Computed values

When Sn_{Si} in alpha-quartz SiO2 (space group P3_221) (charge -1, spin 1/2, about C1 symmetry, nucleus: O with 1 Si at 1.59 Å and 1 Sn at 2.03 Å, 2.03 Å from the atom with the most spin) is calculated with HSE (remark: a lower, rearranged state exists), the p-orbital spin population in the atom's PAW sphere is 0.140 electrons.
When the (O_{i} + O_{i}) complex in alpha-Al2O3 (space group R-3c) (charge +2, spin 1, about C1 symmetry, nucleus: O with 4 Al at 1.87 to 1.99 Å, 2.41 Å from the atom with the most spin) is calculated with HSE, the p-orbital spin population in the atom's PAW sphere is 0.060 electrons.
When Ru on Hf's site in monoclinic HfO2 (space group P21/c) (charge -1, spin 1/2, about C1 symmetry, nucleus: O with 3 Hf at 2.12 to 2.24 Å and 1 Ru at 2.18 Å, 2.18 Å from the atom with the most spin) is calculated with HSE, the p-orbital spin population in the atom's PAW sphere is 0.011 electrons.